According to SevenNet-0 (machine-learned potential), GaAlSc$_2$O$_6$ (R3) has an elastic tensor component C$_{44}$ of 77.03 GPa, a maximum phonon frequency at Γ (simulation cell) of 656.0 cm^-1, an enthalpy of mixing ΔH$_{mix}$ from the R3 end members Al$_3$GaO$_6$ and Sc$_3$GaO$_6$ of 16.94 meV atom⁻¹, a Poisson's ratio (Voigt–Reuss–Hill average) of 0.305, a longitudinal wave velocity of the polycrystalline aggregate of 7.989 km s⁻¹ and a transverse sound velocity v$_t$ of the polycrystalline aggregate of 4.232 km s⁻¹. According to PBE, a (11$\bar{2}$0)-oriented NbHfC$_2$ surface (P$\bar{6}$m2) (4.8 Å thick film) has a mean NN distance of 2.125 Å, a z$_{max}$ − z$_{min}$ of the slab's atomic positions of 3.163 Å and a separation of the closest pair of atoms of 2.059 Å. According to MACE-MPA-0 (machine-learned potential), neutral antisite Zr on the Ti sublattice (ZrTi) in TiZrSe$_4$ (P2/m) (24-atom simulation cell, with respect to the elemental phases) (remark: doubtful: it includes the strain energy of another functional's geometry) has an energy of formation of -0.41 eV. At the rev-vdW-DF2 level, a neutral In vacancy (VIn) (next to 1 As and 3 Sb) in Ga$_2$In$_2$As$_3$Sb (P3m1) (32 atoms/cell) shows a mean outward displacement of first-shell atoms from the defect site of -0.497 Å and a largest host-atom relaxation distance of 0.533 Å.